otherwise H-terminated Si(110), band of the umbrella of SiH3 bonded to Si (one mode per cell) at the reacting site before the step SiH3* → SiH* + H2(g) (at two bonded surface atoms (Si-SiH3 and Si-H)), cell area 1.3 nm² / DFT (PBEsol) / vibrational frequency in the harmonic approximation: 810 cm^-1